First-principles data

We ran r²SCAN on CuAu-ordered GaAlAs2 in P-4m2, tetragonal and found that its electronic permittivity is 9.66.